DFT results

| crystal | space group | system | theory | result |
|---|---|---|---|---|
| monoclinic Cr$_{2}$O$_{8}$Sr$_{3}$ | - | bands: r2scan, kelvin: 600 | r2SCAN+DMFT on the frontier bands at 600 K | single-axis instantaneous local moment (frontier-band DMFT) 1 Bohr magnetons |
| LiO$_{2}$V | #141 | bands: r2scan, kelvin: 600 | r2SCAN+DMFT on the frontier bands at 600 K | single-axis instantaneous local moment (frontier-band DMFT) 1.99 Bohr magnetons |
| MgO$_{3}$V | #148 | bands: r2scan, kelvin: 600 | r2SCAN+DMFT on the frontier bands at 600 K | single-axis instantaneous local moment (frontier-band DMFT) 1 Bohr magnetons |
| LaCrOS2 | Pnma | - | PBEsol+DMFT on the frontier bands at 600 K, paramagnetic | single-axis instantaneous local moment (frontier-band DMFT) 2.99 Bohr magnetons; paramagnetic band gap from DMFT on the frontier bands 2.8 eV; long-lived local moment from DMFT on the frontier bands 3 Bohr magnetons |